Computed values

With PBEsol, we obtain for NaNbO2 (P63/mmc) a computed minimum vertical band gap of 1.746 eV.